DFT results

crystal, space group, method, B0 [GPa]
NbWCuAl3, #160, PET-OMAD-S (machine-learned potential), 164
Hf4CoP, #97, PBEsol, 151
Pd2PtAl, P4/mmm, PET-OMat-S (machine-learned potential), 177
ordered In0.5Ga0.5P0.5As0.5, #25, r2SCAN, 70